Simulation summary

When an ordered alloy with Mn substituting for 1 of 8 Ti atoms in TiN (Fm-3m, cubic) (neutral Ti7MnN8 cell of symmetry Fm-3m, in tension along [100], other stresses relaxed) is calculated with r2SCAN meta-GGA, the smallest manganese–nitrogen separation at maximum stress between atoms that were neighbours at zero strain is 2.09 angstrom, the maximum Mn–N bond length at peak stress (bonds as defined in the unstrained crystal) is 2.59 angstrom, the smallest titanium–nitrogen separation at maximum stress between atoms that were neighbours at zero strain is 2.05 angstrom and the maximum Ti–N bond length at peak stress (bonds as defined in the unstrained crystal) is 2.44 angstrom.

When the reaction HfH* + F* + H2(g) → HfH2* + HF(g) at a top Hf atom (originally bonded to 6 F) on HfF4(-111) facet (1.78 nm² cell) is calculated with HSE06-D3(BJ)//r²SCAN+rVV10 (remark: not checked against measurements), the reaction energy of the ligand's uptake is 1.99 eV.